Q: What does rigid-ion Morse (force field) give for the ilmenite-type MgGeO3 (0001) surface (13.9 Å film)?
A: The γ_surf is 1.22 J/m².

Task: estimate the MACE-MPA-0 (machine-learned potential) result for the (100) surface of ScNbB2 (Pmn21) (6.3 Å film).
Answer: γ_surf 2.34 J/m²

Task: estimate the PET-OMat-S (machine-learned potential) result for the InVC2 (11-20) surface (R3m, no. 160) (5.1 Å film).
Answer: γ_surf 1.43 J/m²

Q: What does MACE-MPA-0 (machine-learned potential) give for the Cu3Au-type Cu3Pt (111) surface (6.5 Å film)?
A: The γ_surf is 1.29 J/m².

Q: What does DFT-PBEsol give for the HfPdSi (001) surface (Pnma, no. 62) (11.3 Å film)?
A: The γ_surf is 2.62 J/m².

Task: estimate the DFT-PBEsol result for the (110) surface of Na2PS3 (C2/m) (5.6 Å film).
Answer: γ_surf 0.18 J/m²

Q: What does DFT-PBEsol give for the Ca2GaSb (010) surface (Amm2, no. 38) (9.2 Å film)?
A: The γ_surf is 0.86 J/m².

Task: estimate the DFT-PBE result for the GaAl2Sb3 (010) surface (Imm2, no. 44) (6.6 Å film).
Answer: γ_surf 0.59 J/m²

Task: estimate the DFT (LDA) result for the TiCoNi2Al2 (010) surface (Amm2, no. 38) (4.1 Å film) (remark: doubtful: it includes the strain energy of another functional's geometry).
Answer: γ_surf 2.31 J/m²

Task: estimate the DFT-PBEsol result for the Ca3Sr (111) surface (Pm-3m, no. 221) (9.7 Å film).
Answer: γ_surf 0.48 J/m²

Q: What does DFT-PBE give for the RuIr (11-20) surface (P-6m2, no. 187) (6.8 Å film)?
A: The γ_surf is 3.18 J/m².

Q: What does DFT-PBEsol give for the Hf4Al2CN (11-20) surface (P-3m1, no. 164) (4.8 Å film)?
A: The γ_surf is 2.36 J/m².

Q: What does DFT (LDA) give for the Zn5Se4Te (100) surface (I-4m2, no. 119) (4.1 Å film) (remark: doubtful: it includes the strain energy of another functional's geometry)?
A: The γ_surf is 0.50 J/m².

Q: What does PET-MAD-S 1.6 (machine-learned potential) give for the (001) surface of rock-salt NaF (Fm-3m) (4.5 Å film)?
A: The γ_surf is 0.40 J/m².

Q: What does PET-OMAD-S (machine-learned potential) give for the NbAs (100) surface (I41md, no. 109) (3.4 Å film)?
A: The γ_surf is 2.02 J/m².

Q: What does Stillinger-Weber (force field) give for the Zn2SSe (010) surface (Cm, no. 8) (9.7 Å film)?
A: The γ_surf is 1.05 J/m².

Q: What does PET-OMat-S (machine-learned potential) give for the (100) surface of NbNi3 (Pmmn) (4.2 Å film)?
A: The γ_surf is 2.17 J/m².

Q: What does DFT (LDA) give for the TiGe2O6 (001) surface (C2, no. 5) (17.3 Å film) (remark: doubtful: it includes the strain energy of another functional's geometry)?
A: The γ_surf is 0.58 J/m².

Q: What does revPBE give for the (100) surface of NiCu (C2/m) (16.2 Å film) (remark: doubtful: it includes the strain energy of another functional's geometry)?
A: The γ_surf is 1.68 J/m².

Q: What does WC give for the TaWN2 (100) surface (Pmn21, no. 31) (7.6 Å film) (remark: doubtful: it includes the strain energy of another functional's geometry)?
A: The γ_surf is 1.75 J/m².

Task: estimate the DFT-r2SCAN result for the D019 MoCo3 (0001) surface (P63/mmc, no. 194) (6.1 Å film) (remark: doubtful: it includes the strain energy of another functional's geometry).
Answer: γ_surf 2.66 J/m²

Q: What does DFT-PBE give for the ZrN (10-10) surface (P63/mmc, no. 194) (8.2 Å film)?
A: The γ_surf is 2.07 J/m².

Task: estimate the DFT-PBEsol result for the Y2AlSi2 (100) surface (Immm, no. 71) (6.1 Å film).
Answer: γ_surf 1.58 J/m²

Q: What does PET-OMat-S (machine-learned potential) give for the Zr2RuFeSe2 (11-20) surface (R3m, no. 160) (4.2 Å film)?
A: The γ_surf is 1.11 J/m².

Task: estimate the DFT-r2SCAN result for the YSc2In2N5 (010) surface (Imm2, no. 44) (6.9 Å film).
Answer: γ_surf 1.07 J/m²

Task: estimate the DFT-r2SCAN result for the (0001) surface of alpha-quartz GeO2 (P3121) (9.4 Å film) (remark: doubtful: it includes the strain energy of another functional's geometry).
Answer: γ_surf 1.26 J/m²

Task: estimate the DFT-PBE result for the (11-20) surface of SrCaO2 (P-6m2) (5.1 Å film) (remark: doubtful: it includes the strain energy of another functional's geometry).
Answer: γ_surf 1.16 J/m²

Q: What does SevenNet-0 (machine-learned potential) give for the NaBiO2 (001) surface (P21/m, no. 11) (6.5 Å film) (remark: doubtful: the cells may differ in a second way, such as a distortion that only some of them made, so their differences needn't come from the stated change)?
A: The γ_surf is -0.22 J/m².

Task: estimate the DFT-PBE result for the Ru (10-10) surface (4.7 Å film).
Answer: γ_surf 2.81 J/m²

Task: estimate the PET-OMAD-S (machine-learned potential) result for the WPb2 (0001) surface (P6222, no. 180) (12.7 Å film).
Answer: γ_surf 0.50 J/m²

Q: What does PET-OMat-S+D3(BJ) (machine-learned potential) give for the (11-20) surface of In4AlAs2Sb3 (R3m) (4.5 Å film)?
A: The γ_surf is 0.52 J/m².

Task: estimate the vdW-DF-cx result for the WMoSi4 (100) surface (Cmmm, no. 65) (11.2 Å film) (remark: doubtful: it includes the strain energy of another functional's geometry).
Answer: γ_surf 2.69 J/m²